Task: estimate the GLLB-SC result for SrCaMgAsBi in Cmc21, orthorhombic.
Answer: m_e* 0.15 m_0

Task: estimate the r2SCAN result for PbZnSe2 in Cm, monoclinic.
Answer: m_e* 0.61 m_0

Q: What does PBEsol give for Sr3CaSiGeO8 in C2, monoclinic?
A: The m_e* is 0.41 m_0.

Task: estimate the r2SCAN result for Ag2GaAlO4 in I-4, tetragonal.
Answer: m_e* 0.30 m_0

Q: What does PBEsol give for Tl4InBr3I2 in C2/m, monoclinic?
A: The m_e* is 0.25 m_0.

Q: What does r2SCAN+D3(BJ)-ATM give for K2CdSnO4 in I-4, tetragonal?
A: The m_e* is 0.39 m_0.

Q: What does PBEsol give for Cs2ThBr5I in I4mm?
A: The m_e* is 1.42 m_0.

Task: estimate the r2SCAN result for CuNb2O6 in P-1, triclinic (remark: not the ground state; doubtful).
Answer: m_e* 2.30 m_0

Q: What does vdW-DF3-opt2 give for VFe4AlSi2 in R-3m, rhombohedral (remark: doubtful)?
A: The m_e* is 1.94 m_0.

Q: What does r2SCAN+D3(BJ) give for Ca4AsS2Cl in I4/mmm, tetragonal (remark: doubtful)?
A: The m_e* is 0.42 m_0.

Task: estimate the PBEsol result for CuCd2InS4 in I-42m (remark: doubtful: the gap is so narrow that the bands may be inverted).
Answer: m_e* 0.05 m_0

Q: What does r2SCAN give for CsRb2MgCl5 in Immm, orthorhombic?
A: The m_e* is 0.45 m_0.